{"formula": "KLiCd3O4", "sg": "Cm, No. 8", "case": "N_O center (site 1 of 4), sublattice concentration 1/12", "xc": "DFT-HSE06", "lattice constant a [Å]": 11.91, "b [Å]": 3.639, "c [Å]": 8.714, "⟨d⟩ from the doped site to its 4 NNs [Å]": 2.227, "relative change in volume per atom [%]": 0.950}
{"formula": "Ta4Mo", "case": "(100) film, about 11 Å thick ({210} on the underlying cubic axes)", "xc": "HISS", "work function [eV]": 4.10}
{"formula": "Ti5In", "sg": "Amm2, No. 38", "case": "(010)-oriented surface, 8.8 Å thick film", "xc": "r²SCAN+D3(BJ)", "DOS near E_F (about ±0.2 eV) [states/eV per atom]": 1.304}
{"formula": "InGa3Al2P6", "sg": "C222", "case": "Mg substituting for Al, 1 in 4", "xc": "DFT-HSE06", "calculated maximum gap around the Fermi energy [eV]": 2.118, "calculated gap between the highest occupied and lowest unoccupied levels [eV]": 0.000}
{"formula": "YSc2Hf3N6", "sg": "C2/m, No. 12", "case": "(010)-oriented surface, 4.8 Å thick film", "xc": "DFT-PBEsol", "specific surface energy [J/m2]": 3.32}
{"formula": "Cs2ZnCdAs2", "sg": "P-4m2, No. 115", "xc": "PET-OMAD-S (machine-learned potential)", "bulk modulus [GPa]": 21}
{"formula": "Y3Pd2Ga3Ge", "sg": "P-62m, No. 189", "case": "(10-10)-oriented surface, 12.7 Å thick film", "xc": "DFT (LDA)", "work function [eV]": 2.99}
{"formula": "La2PtAuGe4", "sg": "P-1, No. 2", "xc": "PET-MAD-S 1.6 (machine-learned potential)", "arithmetic mean of the Voigt and Reuss shear moduli [GPa]": 26.82, "VRH-averaged elastic modulus E [GPa]": 72.35, "maximum zone-centre phonon frequency ω_max of the modelled cell [cm^-1]": 212.0, "ΔH_mix relative to LaPtGe2 (Cmcm) and LaAuGe2 (Cmcm) [meV atom⁻¹]": 3.667, "Poisson's ratio ν_H in the Hill approximation": 0.349, "longitudinal wave speed c_L in a polycrystal [km/s]": 3.546}